Simulation summary

rev-vdW-DF2 gives an ordered monolayer of the thiol C8H18S (R-SH → RS* + H*, R = octyl, H* on a surface anion) on bare hexagonal La2O3(0001) (2.99 molecules per nm², 2 per cell) (remark: includes a rearrangement of the surface) a total number of gauche linkages in the tails of 0 per cell, an average number of molecule–surface bonds of 3 per molecule and an average S(molecule)–La(surface) bond distance of 3.10 Å.

rev-vdW-DF2 predicts that an ordered monolayer of the phosphonic acid C12H27O3P (R-PO(OH)2 → RPO3H* + ½ H2, R = dodecyl) on bare Pt(111) (4.28 molecules per nm², 2 per cell) has a total number of gauche linkages in the tails of 0 per cell, an average number of molecule–surface bonds of 2 per molecule and an average O(molecule)–Pt(surface) bond distance of 2.19 Å.

rev-vdW-DF2 gives an ordered monolayer of the amine C8H19N (R-NH2 → RNH2*, R = octyl) on clean rhodium (111) surface (4.02 molecules per nm², 1 per cell) a total number of gauche linkages in the tails of 0 per cell, an average number of molecule–surface bonds of 1 per molecule and a length of the bond between the molecule's nitrogen atom and the surface rhodium atom of 2.15 Å.

rev-vdW-DF2 gives an ordered monolayer of the alkyne C10H18 (R-C≡CH → RCC* + ½ H2, R = octyl) on clean silver (111) surface (4.63 molecules per nm², 1 per cell) a total number of gauche linkages in the tails of 0 per cell, an average number of molecule–surface bonds of 3 per molecule and an average C(molecule)–Ag(surface) bond distance of 2.30 Å.

rev-vdW-DF2 gives an ordered monolayer of the phosphonic acid C11H26NO3P (R-PO(OH)2 → RPO3H* + H*, R = 11-aminoundecyl, H* on a surface anion) on bare monoclinic WO3(001) (1.84 molecules per nm², 1 per cell) (remark: protons moved, so the layer isn't quite the equation's product) a total number of gauche linkages in the tails of 0 per cell, an average number of molecule–surface bonds of 1 per molecule and a length of the bond between the molecule's oxygen atom and the surface tungsten atom of 2.13 Å.

rev-vdW-DF2 gives an ordered monolayer of the carboxylic acid C9H18O2 (R-COOH → RCOO* + ½ H2, R = octyl) on clean nickel (111) surface (5.5 molecules per nm², 2 per cell) a total number of gauche linkages in the tails of 0 per cell, an average number of molecule–surface bonds of 2 per molecule and an average O(molecule)–Ni(surface) bond distance of 1.94 Å.

rev-vdW-DF2 predicts that an ordered monolayer of the carboxylic acid C12H25NO2 (R-COOH → RCOO* + H*, R = 11-aminoundecyl, H* on a surface anion) on bare rutile TiO2(110) (2.61 molecules per nm², 1 per cell) (remark: sensitive to the slab's thickness) has a total number of gauche linkages in the tails of 0 per cell, an average number of molecule–surface bonds of 2 per molecule and an average O(molecule)–Ti(surface) bond distance of 2.08 Å.

rev-vdW-DF2 gives an ordered monolayer of the carboxylic acid C9H18O2 (R-COOH → RCOO* + ½ H2, R = octyl) on uncoated TiC(100) substrate (3.57 molecules per nm², 1 per cell) a total number of gauche linkages in the tails of 0 per cell, an average number of molecule–surface bonds of 2 per molecule and an average O(molecule)–Ti(surface) bond distance of 2.06 Å.

rev-vdW-DF2 predicts that an ordered monolayer of the carboxylic acid C13H23F3O2 (R-COOH → RCOO* + ½ H2, R = 12,12,12-trifluorododecyl) on clean aluminum (111) surface (3.63 molecules per nm², 1 per cell) has a total number of gauche linkages in the tails of 0 per cell, an average number of molecule–surface bonds of 2 per molecule and an average O(molecule)–Al(surface) bond distance of 1.92 Å.

rev-vdW-DF2 gives an ordered monolayer of the alkyne C20H38 (R-C≡CH → RCC* + ½ H2, R = octadecyl) on clean iridium (111) surface (5.24 molecules per nm², 1 per cell) a total number of gauche linkages in the tails of 0 per cell, an average number of molecule–surface bonds of 4 per molecule and an average C(molecule)–Ir(surface) bond distance of 2.08 Å.

rev-vdW-DF2 gives an ordered monolayer of the carboxylic acid C13H26O2 (R-COOH → RCOO* + ½ H2, R = dodecyl) on bare CoSi2(111), ending in a Si-Co-Si trilayer (5.47 molecules per nm², 2 per cell) (remark: includes a rearrangement of the surface) a total number of gauche linkages in the tails of 0 per cell, an average number of molecule–surface bonds of 1.5 per molecule and an average O(molecule)–Si(surface) bond distance of 1.80 Å.

rev-vdW-DF2 predicts that an ordered monolayer of the amine C12H27N (R-NH2 → RNH2*, R = dodecyl) on uncoated AlN(101̄0) substrate (2.59 molecules per nm², 2 per cell) (remark: protons moved, so the layer isn't quite the equation's product) has a total number of gauche linkages in the tails of 0 per cell, an average number of molecule–surface bonds of 1.5 per molecule and an average N(molecule)–Al(surface) bond distance of 1.99 Å.

rev-vdW-DF2 gives an ordered monolayer of the thiol C11H24OS (R-SH → RS* + H*, R = 11-hydroxyundecyl, H* on a surface anion) on clean rutile SnO₂ (110) surface (2.33 molecules per nm², 1 per cell) (remark: sensitive to the slab's thickness) a total number of gauche linkages in the tails of 0 per cell, an average number of molecule–surface bonds of 1 per molecule and a length of the bond between the molecule's sulfur atom and the surface tin atom of 2.51 Å.